We ran RPBE on r2SCAN geometries on Sb migration by the vacancy mechanism in MoSi2 (I4/mmm) (on Si's site, paired with a vacancy of Si) (remark: not checked against measurements; activation energies built on it missed their lab check) and found that its in-plane migration barrier, (001) plane is 0.90 eV, its upper bound on the barrier to 3D long-range migration, E_m is 1.72 eV and its E_saddle,max (solute hops) − E_min (solute–vacancy pair) is 0.74 eV.
We ran rev-vdW-DF2 on AlMe2(OiPr) adsorbed on W(110), with half a layer of O in threefold hollows (2×1) (adsorbed without dissociation, 0.88/nm²) (remark: not checked against measurements; counts from the monomer, though the vapour can be largely dimers; at best metastable, as a reacted form is lower in r2SCAN+rVV10) and found that its ΔE_ads (negative means binding) is -2.10 eV.